SevenNet-0+D3(BJ) (machine-learned potential) predicts that Hf2ZrTiCl16 [P1] has a bulk modulus of 12 GPa.
MACE-MPA-0 (machine-learned potential) predicts that CsKBi2O6 [Fm-3m] has a bulk modulus of 68 GPa.